First-principles data

Formula & Symmetry & expt. & Functional & Result \\
\hline
B1 Cs3 N2 & Immm & - & r²SCAN+rVV10 & density 4.87 g/cm³; cohesive energy 3.60 eV/atom \\
Bi1 Sn2 Sr1 & P4/mmm & - & DFT (PBE) & density 7.27 g/cm³; energy above competing phases 28 meV/atom; cohesive energy 3.02 eV/atom; states at Fermi level 0.73 per eV per atom \\
2H-niobium diselenide & - & density = 6.28 g/cm³ & r²SCAN+rVV10 & density 6.22 g/cm³; energy above competing phases -48 meV/atom; cohesive energy 5.07 eV/atom; states at Fermi level 0.33 per eV per atom \\
C1 La5 Pb3 & P6$_3$/mcm & - & DFT (PBEsol) & density 8.26 g/cm³; states at Fermi level 1.28 per eV per atom \\
Br1 Cl2 Li2 Na1 & Cmc2$_1$ & - & DFT (r2SCAN) & density 2.16 g/cm³; energy above competing phases 31 meV/atom; cohesive energy 3.31 eV/atom \\
cubic antiperovskite Mg$_3$AsN & - & - & r²SCAN+rVV10 & density 3.64 g/cm³; energy above competing phases -49 meV/atom; cohesive energy 3.58 eV/atom \\
Cl3 Cu1 F3 Nb1 & R3 & - & r²SCAN+D4 & density 3.06 g/cm³ \\
As1 Ir1 S1 & Pmn2$_1$ & As1 Ir1 S1 (pyrite type, Pa-3): density = 10.23 g/cm³ (298 K, X-ray density) & r²SCAN+rVV10 & density 9.87 g/cm³; energy above competing phases 43 meV/atom; cohesive energy 5.25 eV/atom \\
As1 Au1 Se1 & Pca2$_1$ & - & r²SCAN+D4 & density 8.28 g/cm³ \\
CsNb3Sn5 & P6/mmm & - & DFT (r2SCAN) & density 5.98 g/cm³; energy above competing phases 124 meV/atom; cohesive energy 4.13 eV/atom; states at Fermi level 0.59 per eV per atom \\
thallium hafnium chloride (Tl$_2$HfCl$_6$) & Fm-3m & density = 5.25 g/cm³ & r²SCAN+rVV10 & density 5.49 g/cm³; energy above competing phases -91 meV/atom; cohesive energy 3.98 eV/atom \\
H2 Pd1 Zr2 & I4/mmm & - & DFT (r2SCAN) & density 7.48 g/cm³; energy above competing phases 61 meV/atom; cohesive energy 4.62 eV/atom; states at Fermi level 0.68 per eV per atom \\
LiInI2 & P63/mmc & - & r²SCAN+rVV10 & density 4.71 g/cm³; energy above competing phases 54 meV/atom; cohesive energy 2.67 eV/atom \\
NiAs-type barium monoxide & P6$_3$/mmc & BaO (Fm-3m): cohesive energy = 5.15 eV per atom (from formation heats); BaO (halite, Fm-3m): density = 6.09 g/cm³ (calculated from molar volume) & DFT (r2SCAN) & density 6.02 g/cm³; energy above competing phases 120 meV/atom; cohesive energy 5.08 eV/atom \\
Co1 P1 Ta4 & P4/mcc & - & DFT (r2SCAN) & density 14.58 g/cm³; energy above competing phases 108 meV/atom; cohesive energy 7.13 eV/atom; states at Fermi level 0.49 per eV per atom \\
AgAlTe2 & P-4m2 & - & r²SCAN+rVV10 & density 5.35 g/cm³; energy above competing phases 30 meV/atom; cohesive energy 3.33 eV/atom \\
chalcopyrite zinc tin phosphide & - & density = 4.527 g/cm³ (chalcopyrite, X-ray) & r²SCAN+rVV10 & density 4.57 g/cm³; energy above competing phases -32 meV/atom; cohesive energy 3.33 eV/atom \\
thallium borohydride (TlBH$_4$) & Cmcm & - & DFT (r2SCAN) & density 4.89 g/cm³; energy above competing phases 8 meV/atom; cohesive energy 3.01 eV/atom \\
B12 Ba7 Ir12 & R-3m & - & DFT (r2SCAN) & density 9.91 g/cm³; energy above competing phases -6 meV/atom; cohesive energy 6.21 eV/atom; states at Fermi level 0.24 per eV per atom \\
Zr2PbH & I4/mcm & - & DFT (PBEsol) & density 9.17 g/cm³; states at Fermi level 0.55 per eV per atom \\
Al1 In1 Zn1 Zr1 & P4/mmm & - & DFT (r2SCAN) & density 6.74 g/cm³; energy above competing phases 35 meV/atom; states at Fermi level 0.28 per eV per atom \\
Zr4Si3Sb5 & P-4m2 & - & r²SCAN+rVV10 & density 6.94 g/cm³; energy above competing phases 17 meV/atom; cohesive energy 5.02 eV/atom; states at Fermi level 0.29 per eV per atom \\
F8 I1 Sc3 & Amm2 & - & DFT (r2SCAN) & density 2.92 g/cm³; energy above competing phases 25 meV/atom; cohesive energy 5.62 eV/atom \\
diyttrium carbide electride & R-3m & - & DFT (r2SCAN) & density 4.53 g/cm³; energy above competing phases -65 meV/atom; states at Fermi level 0.42 per eV per atom \\
Ti5NbCuGe & Pmm2 & - & DFT (r2SCAN) & density 6.14 g/cm³; cohesive energy 4.95 eV/atom; states at Fermi level 0.79 per eV per atom \\
Ag2ZnTiS4 & I-4 & - & r²SCAN+rVV10 & density 4.42 g/cm³; energy above competing phases 43 meV/atom; cohesive energy 3.96 eV/atom \\
O4 Pr4 Se3 & Amm2 & O4 Pr4 Se3 (phase not stated): density = 6.42 g/cm³ (directly measured density) & DFT (r2SCAN) & density 6.32 g/cm³; energy above competing phases -22 meV/atom \\
Li4TlTe3 & P4/mmm & - & DFT (r2SCAN) & density 4.89 g/cm³; energy above competing phases 86 meV/atom; cohesive energy 2.78 eV/atom \\
Ag1 N2 Na1 O6 & R-3 & - & r²SCAN+rVV10 & density 3.47 g/cm³; energy above competing phases 4 meV/atom; cohesive energy 3.79 eV/atom \\
manganese difluoride (MnF$_2$) & Fm-3m & MnF2 (P42/mnm): density = 3.98 g/cm³ (single crystal), cohesive energy = 4.44 eV per atom (heats of formation) & DFT (r2SCAN) & density 4.49 g/cm³; energy above competing phases 34 meV/atom; cohesive energy 4.52 eV/atom \\
Ir1 Li3 Si1 & R3m & - & DFT (r2SCAN) & density 6.01 g/cm³; cohesive energy 3.78 eV/atom; states at Fermi level 0.305 per eV per atom \\
La3GaO6 & Cmc21 & - & DFT (r2SCAN) & density 6.12 g/cm³; energy above competing phases -6 meV/atom; cohesive energy 6.51 eV/atom \\